crystal	system	theory	result
the reactant complex of the gas-phase protolysis Cu(hfac)(cod) + CH3OH → Cu(CH3O)(cod) + Hhfac	singlet; Hhfac: hexafluoroacetylacetone (enol), cod: 1,5-cyclooctadiene, hfac: hexafluoroacetylacetonate	ωB97X-D3(BJ)	interatomic distance R(Cu-O) for the bond cleaved during the reaction 2.01 angstrom; Mayer bond order of the Cu–O bond broken in the reaction 0.73; interatomic distance R(H-O) for the bond cleaved during the reaction 0.97 angstrom; Mayer bond order of the H–O bond broken in the reaction 0.95; Cu–O distance (bond formed in the reaction) 3.66 angstrom; copper-oxygen bond order from Mayer analysis for the bond that the reaction forms 0.02
transition state of the gas-phase silylation Cu(dmap)2 + SiH2Cl2 → Cu(SiHCl2)(dmap) + Hdmap	doublet path, step 1 of 2; Hdmap: 1-dimethylamino-2-propanol, dmap: 1-dimethylamino-2-propoxide	ωB97X-D3(BJ)	interatomic distance R(Cu-O) for the bond cleaved during the reaction 1.97 angstrom; Mayer bond order of the Cu–O bond broken in the reaction 0.97; interatomic distance R(H-Si) for the bond cleaved during the reaction 1.79 angstrom; Mayer bond order of the H–Si bond broken in the reaction 0.69; Cu–Si distance (bond formed in the reaction) 3.55 angstrom; copper-silicon bond order from Mayer analysis for the bond that the reaction forms 0.03
reactant complex of the gas-phase ligand exchange Cu(acac)2 + Al(C2H5)3 → Cu(C2H5)(acac) + Al(C2H5)2(acac)	doublet; acac: acetylacetonate	ωB97X-D3(BJ)	interatomic distance R(Cu-O) for the bond cleaved during the reaction 1.96 angstrom; Mayer bond order of the Cu–O bond broken in the reaction 0.95; interatomic distance R(Al-C) for the bond cleaved during the reaction 2.00 angstrom; Mayer bond order of the Al–C bond broken in the reaction 0.98; Cu–C distance (bond formed in the reaction) 2.77 angstrom; copper-carbon bond order from Mayer analysis for the bond that the reaction forms 0.07